First-principles data

Crystal, Space group, Case, Functional, Remark, Energy relative to the Pm order with 45% unlike pairs [meV/atom]
ordered WS1.25Se0.75, #6, "ordered, space group Pm, 25% unlike pairs", r2SCAN0, doubtful: it includes the strain energy of another functional's geometry, 5.141